formula; symmetry; system; method; remark; result; expt.
W2TiVO8; Pmmm, #47; +3% biaxial strain parallel to (001); GGA-PBE; doubtful; "cell parameter a 2.910 angstrom; unit-cell edge length b 6.897 angstrom; unit cell dimension c 6.808 angstrom; theoretical density 7.225 g/cc; average nearest-neighbor distance ⟨d_NN⟩ 2.000 angstrom; minimum distance from Ti to its nearest neighbors 2.000 angstrom"; -
PtCo3Si4; Amm2; +1.5% biaxial strain in the (010) plane; GGA-PBEsol; -; "cell parameter a 3.483 angstrom; unit-cell edge length b 5.549 angstrom; unit cell dimension c 9.835 angstrom; theoretical density 8.461 g/cc; average nearest-neighbor distance ⟨d_NN⟩ 2.349 angstrom; minimum distance from Co to its nearest neighbors 2.312 angstrom"; -
1T-TaS2; P-3m1; at 2 GPa; PBE+D3(BJ); -; "cell parameter a 3.303 angstrom; unit cell dimension c 5.651 angstrom; theoretical density 7.621 g/cc; average nearest-neighbor distance ⟨d_NN⟩ 2.458 angstrom; minimum distance from S to its nearest neighbors 2.458 angstrom; longest S bond length in the first coordination shell 2.458 angstrom"; "TaS2 (1s, P-3m1) at ambient pressure: density 7.1 g/cm³ (pycnometry); TaS2 (α, CdI2 type, P-3m1) at ambient pressure: a = 3.35, c = 5.86 Å"
Cu2MgHfSe4; P-3m1; -; GGA-PBEsol; -; "cell parameter a 3.760 angstrom; unit cell dimension c 15.06 angstrom; theoretical density 5.817 g/cc; average nearest-neighbor distance ⟨d_NN⟩ 2.332 angstrom"; -
CuAu-type In0.5Ga0.5P; -; uniaxially strained by +0.75% along [110]; GGA-PBEsol; -; "cell parameter a 3.998 angstrom; unit cell dimension c 5.676 angstrom; theoretical density 4.510 g/cc; average nearest-neighbor distance ⟨d_NN⟩ 2.419 angstrom; minimum distance from In to its nearest neighbors 2.523 angstrom; longest In bond length in the first coordination shell 2.523 angstrom"; -
CSn5; Imm2; at 2 GPa; GGA-PBEsol; -; "cell parameter a 4.128 angstrom; unit-cell edge length b 12.68 angstrom; unit cell dimension c 6.042 angstrom; theoretical density 6.357 g/cc; average nearest-neighbor distance ⟨d_NN⟩ 2.397 angstrom; average distance from the Sn site to its first coordination shell 2.603 angstrom"; -
ordered InAs0.75Sb0.25; Fmm2, #42; -; GGA-PBEsol; -; "cell parameter a 8.776 angstrom; unit-cell edge length b 8.784 angstrom; unit cell dimension c 12.36 angstrom; theoretical density 5.617 g/cc; average nearest-neighbor distance ⟨d_NN⟩ 2.661 angstrom"; -
Zr2InC MAX phase; P6_3/mmc, #194; -1.5% biaxial strain parallel to (0001); r²SCAN; -; "cell parameter a 3.313 angstrom; unit cell dimension c 15.16 angstrom; theoretical density 7.128 g/cc; average nearest-neighbor distance ⟨d_NN⟩ 2.509 angstrom; minimum distance from Zr to its nearest neighbors 2.285 angstrom; longest Zr bond length in the first coordination shell 2.285 angstrom"; "unstrained Zr2InC (MAX phase, P63/mmc): a = 3.34, c = 14.91 Å; unstrained Zr2InC (P63/mmc): density 7.1 g/cm³"
Cd4SSeTe2; Pm, #6; +3% biaxial strain parallel to (001); GGA-PBEsol; -; "cell parameter a 7.416 angstrom; unit-cell edge length b 4.532 angstrom; unit cell dimension c 7.363 angstrom; theoretical density 5.475 g/cc; average nearest-neighbor distance ⟨d_NN⟩ 2.649 angstrom; minimum distance from Te to its nearest neighbors 2.779 angstrom"; -
SnSiGe8C2; Cm, #8; -; GGA-PBEsol; -; "cell parameter a 19.89 angstrom; unit-cell edge length b 3.796 angstrom; unit cell dimension c 6.579 angstrom; theoretical density 5.325 g/cc; average nearest-neighbor distance ⟨d_NN⟩ 2.208 angstrom; lattice parameter β (conventional cell) 109.3 degrees"; -
HfNb4N5; I4/mmm, #139; under 12 GPa; GGA-PBE; -; "cell parameter a 3.087 angstrom; unit cell dimension c 22.27 angstrom; theoretical density 9.705 g/cc; average nearest-neighbor distance ⟨d_NN⟩ 2.176 angstrom; minimum distance from Nb to its nearest neighbors 2.177 angstrom; longest Nb bond length in the first coordination shell 2.366 angstrom"; -
silver niobium oxide; Pm-3m, #221; -; GGA-PBEsol; -; "cell parameter a 3.948 angstrom; theoretical density 6.715 g/cc; average nearest-neighbor distance ⟨d_NN⟩ 2.137 angstrom"; "a = 3.96 Å (cubic Pm-3m, 903 K); AgNbO3 (phase not stated): density 6.8 g/cm³ (theoretical (X-ray) density)"
Ge3Sc2Se3Te3; C2/m; at 1 GPa; GGA-PBE; -; "cell parameter a 12.69 angstrom; unit-cell edge length b 5.750 angstrom; unit cell dimension c 8.091 angstrom; theoretical density 5.441 g/cc; average nearest-neighbor distance ⟨d_NN⟩ 2.776 angstrom; minimum distance from Te to its nearest neighbors 2.844 angstrom"; -
BiSbGa2Te6; Pm, #6; -; PBE+D3(BJ); -; "cell parameter a 7.266 angstrom; unit-cell edge length b 4.115 angstrom; unit cell dimension c 10.00 angstrom; theoretical density 7.051 g/cc; average nearest-neighbor distance ⟨d_NN⟩ 2.884 angstrom; lattice parameter β (conventional cell) 103.2 degrees"; -
Sn2SiGeO8; Pmmm; -; GGA-PBEsol; -; "cell parameter a 3.006 angstrom; unit-cell edge length b 6.414 angstrom; unit cell dimension c 6.536 angstrom; theoretical density 6.142 g/cc; average nearest-neighbor distance ⟨d_NN⟩ 1.906 angstrom; minimum distance from Sn to its nearest neighbors 1.975 angstrom"; -
VSi5C6; P-4m2, #115; uniaxially strained by +0.75% along [001]; GGA-PBEsol; -; "cell parameter a 3.089 angstrom; unit cell dimension c 13.32 angstrom; theoretical density 3.441 g/cc; average nearest-neighbor distance ⟨d_NN⟩ 1.895 angstrom; minimum distance from C to its nearest neighbors 1.887 angstrom; longest C bond length in the first coordination shell 1.940 angstrom"; -